{"formula": "PtTe", "sg": "P42/mmc", "case": "(101) surface plane, film 10.2 angstroms in thickness", "xc": "mBEEF", "remark": "doubtful: it includes the strain energy of another functional's geometry", "E_surf [J m⁻²]": 0.57}
{"formula": "Ga3PAsSb", "sg": "Pmn21", "case": "substitutional tin impurity at the gallium site (SnGa) (next to 1 As, 2 P and 1 Sb), on 1 of 12 sublattice sites", "xc": "DFT-HSE06", "remark": "doubtful: it includes the strain energy of another functional's geometry", "substitutional energy [eV]": 1.63}
{"formula": "Cu2ZnSnS4 (copper zinc tin sulphide)", "sg": "I-4", "case": "substitutional scandium impurity at the zinc site (ScZn), on 1 of 4 sublattice sites", "xc": "TPSS", "remark": "doubtful: it includes the strain energy of another functional's geometry", "substitutional energy [eV]": -1.74}
{"formula": "BaMg2AgGe", "sg": "I4mm", "case": "neutral germanium on the silver site (GeAg), periodic cell with 25 atoms", "xc": "DFT-r2SCAN", "density of states within about 0.4 eV of the Fermi energy [states/eV per atom]": 0.358}
{"formula": "Ba2ScTiO6", "sg": "Fm-3m", "xc": "MACE-MPA-0 (machine-learned potential)", "atomic volume [Å^3/atom]": 13.9}
{"formula": "Y2Ag2Te3Se", "sg": "P-3m1", "xc": "MACE-MPA-0 (machine-learned potential)", "Hill-averaged shear modulus GH [GPa]": 17.71, "Hill-averaged Young's modulus [GPa]": 47.35, "elastic stiffness coefficient c11 [GPa]": 79.08, "elastic stiffness coefficient c12 [GPa]": 37.09, "elastic stiffness coefficient c13 [GPa]": 30.01, "elastic stiffness coefficient c33 [GPa]": 84.01}
{"formula": "Zn2Si2P3As", "sg": "C2", "case": "substitutional tellurium impurity at the arsenic site (TeAs), on 1 of 4 sublattice sites", "xc": "DFT-r2SCAN", "lattice parameter along the a axis [angstrom]": 11.88, "lattice constant b [angstrom]": 5.443, "cell parameter along the c axis [angstrom]": 5.488, "avg. dopant–NN distance (4 neighbors) [angstrom]": 2.624, "ΔV_atom/V_atom [%]": 1.410}
{"formula": "Hg2GeSiAs4", "sg": "I-4", "case": "substitutional silver impurity at the mercury site (AgHg) (site 1 of 2), on 1 of 8 sublattice sites", "xc": "DFT-HSE06", "remark": "doubtful: it includes the strain energy of another functional's geometry", "substitutional energy [eV]": 0.65}
{"formula": "BaIrRhO6", "sg": "P312", "case": "neutral rhodium interstitial (Rh_i), periodic cell with 27 atoms", "xc": "DFT-r2SCAN", "largest displacement of a host atom [angstrom]": 0.340}
{"formula": "Pb4F7I", "sg": "Cmcm", "case": "neutral I-on-Pb antisite (8-fold site), 24-atom cell, from the pure elements", "xc": "mBEEF", "remark": "doubtful: it includes the strain energy of another functional's geometry", "formation enthalpy [eV]": 6.20}
{"formula": "Ba3SrNb2O9", "sg": "P-3m1", "case": "substitutional platinum impurity at the niobium site (PtNb), on 1 of 4 sublattice sites", "xc": "DFT-PBEsol", "net spin magnetic moment per cell [μ_B]": 1, "maximum local spin moment [μ_B]": 0.394}
{"formula": "Ti3TaAl4", "sg": "C2/m", "case": "substitutional gallium impurity at the aluminum site (GaAl) (site 1 of 2), on 1 of 16 sublattice sites", "xc": "DFT-r2SCAN", "substitutional energy [eV]": -0.08}